- europium hydride chloride (EuHCl) [P4/nmm]: r2SCAN magnetic moment 2.33 Bohr magnetons per atom
- Sc6Lu2SbAs7 [Imm2]: PBEsol volume 21.0 Å^3/atom